[HSE] Al2O3/SiO2/Si(001), Al atom (bonded to 5 O at 1.77 to 2.05 Å; 3.2 Å into the amorphous Al2O3 from the SiO2/Al2O3 interface nearest the channel's lower face) in a stack (remark: one small model of the interface): ground-state intrinsic atomic orbital charge q_IAO of Al = 1.35 e
[harmonic transition-state theory on optB88-vdW//rev-vdW-DF2] conversion of star-type C4* to CCC* by loss of C* on the (10-15) face of Ru, star-C4: three bare carbon atoms around a fourth (remark: the same calculation in rev-vdW-DF2 missed its lab check on barriers): log10(k_f/s⁻¹) at 200 °C = 8.6, log10(k_f/s⁻¹) at 300 °C = 9.5, log10(k_f/s⁻¹) at 400 °C = 10.0, log10 of the backward rate constant in site⁻¹ s⁻¹ at 300 °C and unit coverages = -1.1
[RPBE ΔSCF on r2SCAN+rVV10 geometries] bare Mo(110), C atom (in C8H24N4Ta; bonded to 3 H and N; one of 8 alike) of reacted Ta(NMe2)5 (split into C8H24N4Ta (on Mo) and C2H6N (on Mo)), coverage 0.89 per nm² (remark: not checked against measurements; other products may be lower; the hole is probably overscreened in this small cell; a charge-transfer final state, so the main line may lie higher): C 1s XPS chemical shift vs. C bonded to 3 H and N in gas-phase Ta[N(CH3)2]5 (adsorbate-free surface work function added) = -0.34 eV
[ωB97M-V//ωB97X-D3(BJ)] gas-phase dissociative electron attachment e⁻ + SiH(NEt2) → SiH⁻ + NEt2 (remark: not checked against measurements): thermochemical threshold at 0 K = 2.92 eV
[ωB97M-V//ωB97X-D3(BJ)] gas-phase dissociation Hf(EtCp)(NMe2)2⁺ (rearranged) → Hf(EtCp)(NMe2)⁺ (rearranged) + NMe2 (remark: not checked against measurements): E_diss at 0 K = 4.23 eV
[PBEsol + defect scattering theory] Al3Zr (I4/mmm, #139), off-center H on the Al site, the 4e Al site, D023 structure (remark: not checked against measurements): Δρ_0,avg/c in the dilute limit = 12.7 μΩ cm per at.%
[RPBE//r2SCAN+rVV10] beta-Si3N4 (0001) surface, 6.0 NH2/nm² + 6.0 NH/nm², reaction N-H* + N-SiHCl2* → (N)2SiHCl* + HCl (later ligand exchange; following N-H* + SiHCl3 → N-SiHCl2* + HCl; the grafted Si is bonded to one NH of the surface), 1.50 nm² cell (remark: not checked against measurements): reaction energy including product desorption = 1.64 eV, overall reaction energy to separated products, best site found = 1.14 eV, pre-desorption reaction energy (to adsorbed products) = 1.26 eV, energy of desorption of the gaseous product = 0.39 eV
[ωB97X-D3(BJ)] insertion reaction CuCl + SiCl2 → Cu(SiCl3) in the gas phase: Cu–Cl interatomic distance for the bond that reacts in the first reactant = 2.08 Å, first-reactant Mayer bond order for the Cu–Cl bond that undergoes reaction = 0.94, Hirshfeld charge of Cu in the first reactant = 0.42 e
[LAK on r2SCAN geometries] amorphous In-Ga-Zn oxide (In:Ga:Zn = 5:1:6), Zn atom (bonded to 4 O at 1.95 to 2.04 Å) (the higher in coupling of 2 such), defect-free, quenched sample 4 (remark: such values missed their lab check; a learned potential made the glass): C_Q (e²qQ/h) of ⁶⁷Zn = 18.8 MHz
[r2SCAN+rVV10] BMe3 adsorbed on Si(100)-(2×1), with one H on each dimer atom, coverage 0.85 per nm², intact: energy cost of deforming the surface to its adsorbed geometry = 0.00 eV, ΔE_def of the adsorbate = 0.00 eV, ΔE_int of the deformed adsorbate and slab = -0.28 eV, non-local van der Waals contribution to the adsorption energy = -0.22 eV
[CCSD(T)//ωB97X-D3(BJ)] gas-phase dissociative electron attachment e⁻ + GeMe3Cl → GeMe2Cl + CH3⁻ (remark: not checked against measurements): thermochemical threshold at 0 K = 3.42 eV
[DD-RSH-CAM] CuAu-I Ga0.5Al0.5As, antimony at the aluminum position, an ordered alloy: emission linewidth at 300 K for electron capture by the +2 charge state = 0.26 eV
[HSE06 on r2SCAN geometries] amorphous In-Ga-Zn oxide (In:Ga:Zn = 1:1:2), Zn atom (bonded to 4 O at 1.93 to 2.04 Å), defect-free, quenched sample 2 (remark: such values missed their lab check; a learned potential made the glass): C_Q (e²qQ/h) of ⁶⁷Zn = 22.3 MHz
[r2SCAN+rVV10] vacuum-separated HfO2 (111) slab containing 2 cation layers and constructed from the monoclinic structure (space group P21/c), in-plane lattice relaxed, with areas as cut, bare (remark: not checked against measurements; the film left that phase as it relaxed, and what it became depends on the search): average cation Bader charge in cation layer 1 from the surface (averaged over both surfaces) = 2.66 e
[r²SCAN] wurtzite AlN with Sr on 8.33% of the cation sites and Si on 8.33% of the cation sites, stress-free, one quasi-random Al40Sr4Si4N48 cell (remark: the same calculation in r2SCAN+rVV10 missed its lab check): ion-clamped dielectric constant perpendicular to c = 4.44, out-of-plane optical dielectric constant (parallel to c) = 4.59
[r2SCAN-D4//ωB97X-D3(BJ)] intermediate in the gas-phase exchange of ligands between Rh(CH2CHCH2)3 and AlI3 to give Rh(CH2CHCH2)2I and Al(CH2CHCH2)I2, singlet, with both the old and the new bonds (remark: not checked against measurements): enthalpy at 298 K with respect to the infinitely separated reactants = -82.1 kJ/mol
[rev-vdW-DF2//r2SCAN+rVV10] F-covered amorphous Al2O3 (7.2 F atoms/nm²), reaction Al(NH3)* + NH3(g) → Al(NH3)2* at a top Al atom (originally bonded to 2 O and 2 F), 1.11 nm² cell (remark: not checked against measurements; a state may be metastable; one patch of a glass that a learned potential made; the surface is metastable, as it has a lower form): reaction energy of ligand uptake = -1.20 eV
[r2SCAN+rVV10] free-standing (211) slab of antipolar orthorhombic (Pbca) Hf0.5Zr0.5O2 with 5 cation layers, indexed on a 10.0 × 5.2 × 5.1 Å cell, Hf and Zr in alternate planes, with 8 H2O taken up on each face per 90 Å² cell (remark: not checked against measurements; some molecules are loosely bound and turn easily; sensitive to the arrangement of H): average Bader charge per cation in cation layer 1 from the higher-E_vac surface = 2.68 e, average Bader charge per cation in cation layer 2 from the higher-E_vac surface = 2.67 e, average Bader charge per cation in cation layer 3 from the higher-E_vac surface = 2.67 e, average Bader charge per cation in cation layer 4 from the higher-E_vac surface = 2.67 e, average Bader charge per cation in cation layer 5 from the higher-E_vac surface = 2.68 e
[r2SCAN+rVV10] an adatom of H on free-standing monolayer 1T-PtS2 (remark: such values missed their lab check): (0/+) charge transition level above the VBM = 0.95 eV, (0/+) charge transition level below the CBM = 1.11 eV, (+1/0) transition level referenced to vacuum = -5.73 eV, (-/0) charge transition level above the VBM = 1.80 eV, (-/0) charge transition level below the CBM = 0.26 eV, (0/-1) transition level referenced to vacuum = -4.88 eV
[r²SCAN] interstitial H near the interface of SiO2 with GaN of either polarity, 0.1 Å into the amorphous SiO2 from interface 2, the N face, (000-1), of GaN against SiO2, bonded to 1 N at charge +1, bonded to 1 Si at charge -1 (remark: one site in one model; the H stays a proton, with its electrons on the stack's own atoms; the same calculation in HSE06 missed its lab check): effective Hubbard correlation energy U of the defect at charge 0 = -1.15 eV
[ωB97M-V//ωB97X-D3(BJ)] reaction SiF3(OH)(g) + e⁻ → SiF3⁺(g) + OH(g) + 2e⁻ (remark: not checked against measurements): thermochemical threshold at 0 K = 14.97 eV
[optB88-vdW//rev-vdW-DF2] transfer of one CH3C(CH2)CH3 ligand from adsorbed Ir(CH3C(CH2)CH3)F5 onto the Al/Ir-terminated IrAl(110) surface to leave adsorbed IrF5 (remark: this method puts whole depositions too far uphill): reaction energy for separately adsorbed reactants and products = -0.75 eV
[ωB97M-V//ωB97X-D3(BJ)] gas-phase negative ion formation via e⁻ + PtS2 → PtS + S⁻ (remark: not checked against measurements; spin-contaminated): thermochemical threshold at 0 K = 1.12 eV
[rev-vdW-DF2] the reaction Co(Me-amd)2(g) + Al(N(CH3)2)3(g) → CoAl(s) + 3 CH3NCH2(g) + 2 CH3CN(g) + C2H4(g) + 2 HCN(g) + 9/2 H2(g), Me-amd: N,N'-dimethylacetamidinate (remark: this method missed its lab check, putting depositions too far uphill): electronic contribution to the reaction energy = 8.08 eV, ΔG at 200 °C with each gas at 1 bar = -0.53 eV, ΔG at 300 °C with each gas at 1 bar = -2.01 eV, ΔG at 400 °C with each gas at 1 bar = -3.50 eV